First-principles data

Crystal  Symmetry  System  Theory  Remark  Result
trigonal PbLi2F6 (10-10)  P-31m  -  band alignment in G0W0 (on r2SCAN's bands)  -  ionisation energy by G0W0 11.59 eV; electron affinity by G0W0 at the most stable face 4.32 eV
monoclinic Pb2LiF5  C2/m  -  DFT-r2SCAN  -  magnetic moment 0.0 μB per atom
4H-SiC sample with 10^20.05 aluminum impurity atoms per cubic centimeter, grown at an anion share of 1 and a temperature of 2100 °C  -  -  HSE06 defect energies in mass action  -  log10 of the holes per cm³ 18.99; supersaturation -0.129 eV
orthorhombic GeF2 (011)  P212121  -  r2SCAN+rVV10  -  surface energy 0.2 J/m²
Be-doped BP (10^18.87 cm⁻³) grown at 1100 °C with an anion share of 0.4  -  -  VASP (PBEsol with hybrid band edges)  -  log10 of the holes per cm³ 18.60; acceptor level 0.0792 eV; log10 of the compensating charge per cm³ 14.1; supersaturation -0.0826 eV
matlockite-type CaHBr (001)  -  -  r2SCAN+rVV10  -  surface energy 0.1 J/m²
orthorhombic VMgNaO4  Cmcm  -  NEVPT2  -  energy of Ni²⁺'s ³T2 band 0.81 eV; energy of Ni²⁺'s ³T1(F) band 1.48 eV; energy of Ni²⁺'s ³T1(P) band 3.15 eV
Pd6P  I4/mmm  (114) surface  DFT-r2SCAN  -  surface energy 1.4 J/m²
hexagonal RhThP (10-12)  P63/mmc  -  RPBE  on (10−12), nearest to Rh  barrier to splitting gaseous CH4 in RPBE 0.94 eV; transition-state energy for splitting CH4 in RPBE 0.94 eV; energy of CH4's fragments side by side in RPBE 0.06 eV
Tl4Al2O5  C2  -  DFT-HSE06  -  volume 19 Å³ per atom
orthorhombic Sc8NaK7Cl16F16 (021)  Fmm2  -  DFT-r2SCAN  -  surface energy 0.4 J/m²
rhombohedral Ag11Sb  R-3m  -  DFT-r2SCAN  -  formation energy 0.0 eV per atom
crystal of GaSb with zinc doping of 10^19.8 per cm³, thermally annealed at 400 °C following 700 °C growth at anion share 1 under hydrogen at 10^−1 bar  -  -  HSE (33% exact exchange) defect energies in mass action  -  log10 of the holes per cm³ 19.80; log10 of the solubility per cm³ 20.75; supersaturation -0.445 eV
BN: monolayer hexagonal BN with 2 B removed, structure 9525e9  -  -  Ours   (PBEsol)  -  energy from the start -1.69 eV
tetragonal RuNaAs (001)  P4/nmm  -  r2SCAN+rVV10  -  work function 2.0 eV
AgAlGeSe4  I-4  -  r2SCAN+rVV10  -  formation energy -0.5 eV per atom